First-principles data

formula; case; functional; remark; result
amorphous SiO2 on amorphous InGaZnO4; "Si atom (bonded to 4 O at 1.59 to 1.63 Å; 2.7 Å from the defect's centre; 2.2 Å into the amorphous SiO2 from the interface) at an O vacancy (charge +2; 3.0 Å into the amorphous SiO2 from the interface) in a stack"; PBEsol ΔSCF on HSE06 geometries; "atoms' shifts narrowly missed their lab check; one small model of the interface; includes a wider rearrangement of the stack; atoms move off their sites; the frozen core made Si's shifts 12% too large in test molecules"; screening part of the defect-induced Si 2p core-level shift (same atom, with vs. without the defect) 0.02 eV
SiO2 on the polar faces of GaN; "Si atom (bonded to 4 O at 1.58 to 1.66 Å; 4.4 Å from the defect's centre; 2.4 Å into the amorphous SiO2 from the interface at the N face (000-1) of GaN) at interstitial H (charge -1; 4.0 Å into the amorphous SiO2 from the interface at the N face (000-1) of GaN) in a stack"; PBEsol ΔSCF on HSE06 geometries; "atoms' shifts narrowly missed their lab check; one small model of the interface; atoms move off their sites; the frozen core made Si's shifts 12% too large in test molecules"; core-hole relaxation contribution to the Si 2p chemical shift vs. the defect-free a-SiO2 interior average -0.30 eV
orthorhombic Hf0.5Zr0.5O2(100)/amorphous SiO2 stack; "Si atom (bonded to 4 O at 1.59 to 1.82 Å; 2.9 Å from the defect's centre; 6.1 Å into the amorphous SiO2 from the interface) at an O vacancy (charge +2; 4.6 Å into the amorphous SiO2 from the interface) in a stack"; PBEsol ΔSCF on HSE06 geometries; "atoms' shifts narrowly missed their lab check; one small model of the interface; the alloy is an ordered stand-in; atoms move off their sites; the frozen core made Si's shifts 12% too large in test molecules"; screening part of the defect-induced Si 2p core-level shift (same atom, with vs. without the defect) -0.13 eV
non-crystalline HfO2 layer over a non-crystalline SiO2 underlayer; "Si atom (bonded to 3 O at 1.73 to 1.74 Å; 1.8 Å from the defect's centre; 3.2 Å into the amorphous SiO2 from the interface) at an O vacancy (charge -2; 3.1 Å into the amorphous SiO2 from the interface) in a stack"; PBEsol ΔSCF on HSE06 geometries; "atoms' shifts narrowly missed their lab check; one small model of the interface; the frozen core made Si's shifts 12% too large in test molecules"; core-hole relaxation contribution to the Si 2p chemical shift vs. the defect-free a-SiO2 interior average -0.78 eV